Computed values

orthorhombic Ti2GeWN6 (space group Pna21) by r²SCAN -> formation energy -0.87 eV/atom
orthorhombic VNiB (space group Pnma) by r²SCAN -> formation energy -0.58 eV/atom
orthorhombic NiCuAuSe (space group Immm) by r2SCAN+rVV10 -> formation energy -0.18 eV/atom
AgGeF3 (space group Pa-3) by r²SCAN -> formation energy -1.89 eV/atom